Simulation summary

| Crystal | System | Method | Remark | ¹⁷O QCC (C_Q) [MHz] |
|---|---|---|---|---|
| In-Ga-O in the amorphous phase (In:Ga at. ratio 1:1) | O atom (bonded to 3 In and 1 Ga; 3.24 Å from the defect) at an O vacancy (charge 0; the missing O was bonded to 2 In and 2 Ga; nearest metals Ga at 1.3 Å, In at 1.9 Å, In at 2.2 Å, Ga at 2.6 Å and Ga at 3.6 Å) | LAK on r²SCAN geometries | such values missed their lab check; a learned potential made the glass | 1.59 |
| In-Zn-O in the amorphous phase (In:Zn at. ratio 5:1) | O atom (bonded to 4 In; 3.19 Å from the defect) at interstitial H (charge +1; as a hydroxyl; nearest metals In at 2.7 Å, Zn at 2.7 Å, In at 2.8 Å, In at 2.9 Å and In at 3.2 Å) | HSE06 on r²SCAN geometries | such values missed their lab check; a learned potential made the glass; includes a lasting rearrangement of the glass | -1.57 |